First-principles data

| Formula | Case | Functional | Remark | EIS − E(site⁰) − E(H₂, gas) [eV] | Transition-state energy, ETS, with the bare neutral site and H₂ in the gas phase as the energy zero [eV] | Energy change from the isolated neutral site and gaseous H₂ to the final state [eV] |
|---|---|---|---|---|---|---|
| V_O near the a-SiO₂/β-Ga₂O₃(2̄01) interface | 0.4 Å into the amorphous SiO2 from interface 1, total charge 0, reaction: the O vacancy + H2 → 2 H on its cations | HSE | one path at one site in one model; not checked against measurements | 0.42 | 0.76 | -2.19 |